Calculated properties

Rh3MgB in Amm2 by r²SCAN -> density of electronic states at εF 0.70 per eV per atom
AlFeY4 in C2/m by r²SCAN -> density of electronic states at εF 0.69 per eV per atom
Cu2NdSi2 in I4/mmm by r²SCAN -> density of electronic states at εF 0.24 per eV per atom
Cr(PO4)(OH) in P-1 by r2SCAN+U -> density of electronic states at εF 0.058 per eV per atom
MgSrBa2O in P4/mmm by r2SCAN+rVV10 -> density of electronic states at εF 0.45 per eV per atom
NbTaCS2 in P3m1 by r2SCAN+rVV10 -> density of electronic states at εF 0.28 per eV per atom
SnNi2Y2 in P4/mbm by r²SCAN -> density of electronic states at εF 0.52 per eV per atom
Al2Co3Zr in P4/mmm by r²SCAN -> density of electronic states at εF 0.38 per eV per atom